First-principles data

[DFT (r2SCAN)] amorphous InGaZnO4 of low density (4.75 g/cm³), O atom (bonded to 2 In and 1 Zn; 3.49 Å from the defect) at an O vacancy holding two H (charge +2; as one H on metal and a hydroxyl; the missing O was bonded to 2 In and 1 Ga; nearest metals Ga at 1.7 Å, In at 2.0 Å, In at 2.3 Å, In at 3.6 Å and Zn at 4.6 Å) (remark: not checked against measurements; a learned potential made the glass; without the cell's charged background, about 0.2 eV higher per unit of positive charge; with the core hole its sign may differ): initial-state O 1s binding-energy shift (relative to its element's mean in the defect-free film) = -0.17 eV, initial-state O 1s binding-energy shift (relative to the same atom without the defect) = 0.20 eV